{"formula": "orthorhombic In2AlNP2", "sg": "Imm2, #44", "case": "(010) facet, d_slab = 9.8 Å", "xc": "HISS", "calculated VBM–CBM gap [eV]": 1.1}